Computed values

[PBE0-D3(BJ)//ωB97X-D3(BJ)] gas-phase ion-pair process e⁻ + Sc(OH)2 → Sc(OH)⁺ + OH⁻ + e⁻ (remark: not checked against measurements): 0 K thermochemical threshold energy = 9.66 eV
[r2SCAN-D4//ωB97X-D3(BJ)] electron-attachment-induced fragmentation of vapor-phase GaHCl into GaH⁻ and neutral Cl (remark: not checked against measurements): 0 K thermochemical threshold energy = 2.88 eV